{"formula": "Bi6Al2Ca5", "sg": "Pbam", "case": "(120) facet", "xc": "r2SCAN+rVV10", "E_surf [J m-2]": 0.5}